DFT results

When a (100) slab of YZnAsO (space group P4/nmm, #129) (7.9 Å thick film) is calculated with HSE06@PBE, the ionisation energy is 4.1 eV.
When a sheet of WSeTe (under +1.2% of biaxial strain in its plane) is calculated with LDA (remark: doubtful), the ionisation energy is 5.8 eV.
We ran HSEsol on a sheet of ordered GeAs0.5P0.5 (remark: doubtful) and found that its ionisation energy is 5.8 eV.
We ran PBEsol on a (010) film of vanadium oxide V2O5 (thickness: approx. 12 Å) and found that its ionisation energy is 6.7 eV.
When a (11-20) slab of Tl3AsSe3 (space group R3m, #160) (14.6 Å thick film) is calculated with PBEsol, the ionisation energy is 4.6 eV.
When a (11-20) slab of ordered Mg0.5Cd0.5Te (space group P3m1, #156) (6.9 Å thick film) is calculated with PBEsol, the ionisation energy is 5.6 eV.
We ran HSE06+D3(BJ) on a (11-20) slab of 9R-ZnS (5.6 Å thick film) and found that its ionisation energy is 6.8 eV. In the lab, ZnS (phase not stated) shows an ionisation energy of 7.5 eV.
When a (11-20) film of AlBN2 (about 7 Å thick ({110} on the underlying cubic axes), with Sb for the outermost Al) is calculated with optB88-vdW, the ionisation energy is 5.1 eV.
We ran PBE on a sheet of Al7GaTe4Se4 and found that its ionisation energy is 5.1 eV.
When a sheet of WMoS2Te2 (space group Cm, #8) (2 ML) is calculated with PBE+D3(BJ) (remark: doubtful), the ionisation energy is 3.3 eV.
We ran LDA on a sheet of TlGaSeTe (space group R3m, #160) (3 ML) (remark: doubtful) and found that its ionisation energy is 3.9 eV.
When a (001) slab of monoclinic ZrO2 (space group P2_1/c, #14) (8.0 Å thick film) is calculated with PBE, the ionisation energy is 7.1 eV.